When F bound to the Ti vacancy in Si2Ti (space group Cmcm) (F next to 1 Si, host Si displaced off the lattice sites, including the vacancy's formation, F taken from F2 gas, removed Ti referred to the pure element) is calculated with DFT-r2SCAN (remark: not checked against measurements), the solution energy E_sol excluding zero-point energy is 1.53 eV and the zero-point-corrected energy of solution ΔE_sol is 1.56 eV.

We ran ωB97X-D3(BJ) on gaseous Ge(hmds)⁺ (singlet, cation of: (bis(trimethylsilyl)amido)germanium) and found that its distance between the germanium and nitrogen atoms is 1.742 Å.

We ran r2SCAN+rVV10 on HfO2 with the monoclinic P21/c structure, N incorporated on 3.12% of anion sites, O-site vacancies (1.56%) providing charge compensation (stress-free, Hf32O61N2 cell) (remark: not checked against measurements) and found that its ΔE vs. Pca2_1 is -53.0 meV per formula unit.

We ran B2GP-PLYP-D3(BJ)//ωB97X-D3(BJ) on gaseous IrOCl2 (name: dichlorooxoiridium) (remark: not checked against measurements; spin-contaminated) and found that its vertical electron detachment energy of the anion is 3.31 eV.

When Cu at the coincidence interface of Ru(0001) with N-terminated WC-type TaN(0001) (one solute atom per 1.01 nm², matched at 16:13 surface cells, rotated by 13.9°, TaN strained by 2.2% and 2.2%) is calculated with DFT-r2SCAN (remark: not checked against measurements; an idealized interface, with no sites tried inside the TaN), the lowest segregation energy, referenced to a substitutional site in bulk Ru (negative values favour segregation) is -0.90 eV.

We ran HSE06-D3//r2SCAN+rVV10 on O3(ads) on Si0.5Ge0.5(100)-(2×1)-H, with two H per dimer, one on each atom (coverage 0.82 per nm², reacted: split into O (on Si) and O2 (on Ge and Si), 1 O-O bond opened) (remark: not checked against measurements; one random arrangement of the alloy; other products may be lower) and found that its reactive adsorption energy relative to the gas-phase molecule (negative = exothermic) is -7.50 eV.

When the gas-phase dissociative electron attachment e⁻ + CH2=NH → CH2⁻ + NH (parent molecule: methanimine) is calculated with CCSD(T)//ωB97X-D3(BJ) (remark: not checked against measurements), the 0 K thermochemical threshold energy is 6.04 eV.

When the aqueous HF + H3O⁺ etch step on SiN_x (cage cluster Si4(NH)6, Si-N bond broken at corner SiF-NH, other corners H-passivated) (3 further explicit waters, etchant at 1 mol/L, its parts already together, associative path) is calculated with LC-ωPBE-D3(BJ)/SMD//B3LYP-D4 (remark: this method missed its lab check; in ωB97M-V/SMD it lies below a neighboring minimum, so is no barrier from that side), the G_rel(TS2) at 25 °C (Si–N bond rupture, isolated reactants = 0) is -87.5 kJ/mol.

When the reaction Ni(acac)2(g) + SiH2Cl2(g) → NiSi(s) + 3 C2H2(g) + 4 CO(g) + 4 H2(g) + 2 HCl(g) (acac: acetylacetonate) is calculated with RPBE//rev-vdW-DF2 (remark: this method missed its lab check, putting depositions too far uphill), the reaction energy (electronic) is 12.12 eV, the Gibbs reaction energy at 200 °C, all gases at 1 bar each is 3.07 eV, the Gibbs reaction energy at 300 °C, all gases at 1 bar each is 1.48 eV and the Gibbs reaction energy at 400 °C, all gases at 1 bar each is -0.11 eV.

When an isolated pair of neutral B and Ca atoms (lowest electronic state found, spin-unrestricted) is calculated with scalar-relativistic r2SCAN, the expectation value of the total spin-squared operator S² at r = 0.8 Å is 0.75, the expectation value of the total spin-squared operator S² at r = 0.9 Å is 0.76, the expectation value of the total spin-squared operator S² at r = 1 Å is 0.76, the expectation value of the total spin-squared operator S² at r = 1.1 Å is 0.76, the expectation value of the total spin-squared operator S² at r = 1.2 Å is 0.76 and the expectation value of the total spin-squared operator S² at r = 1.3 Å is 0.76.

When interstitial H in α-quartz SiO2 (space group P3221) (in its lowest form at each charge) is calculated with DFT-r2SCAN (remark: not checked against measurements), the minimum principal component of the elastic dipole tensor, charge state +1, Fermi level at the valence band maximum (positive for expansion) is -1.5 eV, the intermediate principal value of the force dipole tensor (elastic dipole, positive for dilation of the crystal) in the +1 charge state, E_F at the valence band top is 0.2 eV and the maximum eigenvalue of the elastic dipole tensor P_ij for q = +1 and E_F = E_VBM (positive = expansive) is 0.7 eV.

When gallium-doped wurtzite Zn0.67Mg0.33O (12.5% of the cation sites) with 6.25% compensating cation vacancies (stress-free, one quasi-random Zn23Mg16Ga6O48 cell, single domain) is calculated with DFT-r2SCAN (remark: the same calculation in r2SCAN+rVV10 missed its lab check), the piezoelectric modulus d33 is 24.3 pm/V, the piezoelectric modulus d31 is -9.8 pm/V, the piezoelectric modulus d15 is -9.5 pm/V and the d33,f of a substrate-clamped film along the c axis is 11.61 pm/V.